First-principles data

With PBEsol, we obtain for Ni₂In₃Au₅Ag₂ in Imm2 (remark: doubtful: the cell and its end members may not have kept one structure) an energy of mixing from NiAu4Ag and NiIn4Ag in the P4/mmm structure of -97.79 meV/atom.